Crystal & Symmetry & Case & Method & Remark & Result \\
\hline
TaNi4P2 & P42/mnm & neutral P vacancy, 28-atom cell & DFT (PBEsol) & - & density of states N(E) averaged over approximately E$_F$ ± 0.4 eV 0.754 states/eV per atom \\
Na$_2$SVO$_4$F$_3$ & P$\bar{1}$ & neutral H in an interstitial position, supercell of 44 atoms & DFT (r2SCAN) & - & largest atomic shift in the host crystal 0.621 Å \\
TlKSe$_3$ & Cmc2$_1$ & Sn atom occupying a Tl lattice site, 1 of 8 replaced & hybrid DFT (HSE06) & - & theoretical max. energy gap near E$_F$ 0.764 eV; theoretical highest occupied to lowest unoccupied eigenvalue gap 0.000 eV \\
wolframite-type scandium tantalate & P2/c & vanadium atom occupying a Sc lattice site, 1 of 4 replaced & vdW-DF-C09 & - & net spin magnetisation per cell 2 μ_B; highest spin moment of any atom 1.780 μ_B \\
ZrHf$_3$S$_4$Te$_4$ & Pm & - & rev-vdW-DF2 & - & volume 26.2 A^3/atom \\
AlTaTiN & P$\bar{6}$m2 & - & DFT (r2SCAN) & - & volume 13.4 A^3/atom \\
chalcopyrite magnesium germanium arsenide & - & Nb atom occupying a Mg lattice site, 1 of 10 replaced & hybrid DFT (HSE06) & doubtful & theoretical max. energy gap near E$_F$ 0.515 eV \\
intermetallic YMnPt$_6$ & P4/mmm & H$_{i}$[0] defect, 32-atom simulation cell & DFT (PBEsol) & - & largest atomic shift in the host crystal 0.135 Å \\
BaMg2AuAg & I4mm & - & PET-OMAD-S (machine-learned potential) & - & volume 25.0 A^3/atom \\
TaLaBa$_2$O$_6$ & R$\bar{3}$ & Y atom occupying a Ta lattice site, 1 of 4 replaced & AM05 & - & net spin magnetisation per cell 1.98 μ_B; highest spin moment of any atom 0.204 μ_B \\
VHfO$_4$ (010) surface & P2/c & thickness t = 10.2 Å & hybrid DFT (HSE06) & - & average distance from each atom to its closest neighbor 1.865 Å; vertical distance between the film's topmost and bottommost nuclei 9.502 Å; smallest interatomic separation 1.763 Å \\
PtNbSi (010) surface & Pnma & thickness t = 5.7 Å & DFT (PBEsol) & - & density of states N(E) averaged over approximately E$_F$ ± 0.2 eV 0.822 states/eV per atom \\
Sc4CuTe & P21/m & - & r2SCAN+SOC & doubtful: it includes the strain energy of another functional's geometry & formation enthalpy -0.50 eV/atom \\
CuCo$_3$ & P$\bar{6}$m2 & Al atom occupying a Co lattice site (site 2 of 4), 4.17% Al substitution & DFT (r2SCAN) & - & density of states N(E) averaged over approximately E$_F$ ± 0.4 eV 0.744 states/eV per atom; spin polarisation of the electronic states near the Fermi level -61.60 %; net spin magnetisation per cell 39.47 μ_B; highest spin moment of any atom 1.972 μ_B \\
Mg$_3$Ca$_4$ & R$\bar{3}$ & neutral Ca interstitial, supercell of 28 atoms & DFT (r2SCAN) & - & largest atomic shift in the host crystal 3.462 Å \\
Al$_{12}$V (001) surface & Im$\bar{3}$ & thickness t = 11.3 Å & hybrid DFT (HSE06) & doubtful: it includes the strain energy of another functional's geometry & surface energy σ 1.17 J m-2 \\